Computed values

diamond cubic Si (Fd-3m), interstitial Si, charge +1, spin 1/2, about C3v symmetry, nucleus: Si with 4 Si at 2.38 to 2.39 Å, 2.79 Å from the atom with the most spin / r²SCAN on HSE06 geometries (remark: this charge is never the stable one; the isotropic part lacks core polarization) / A_iso(²⁹Si) -95.2 MHz / silicon-29 dipolar hyperfine coupling constant (A∥ − A_iso)/2 0.62 MHz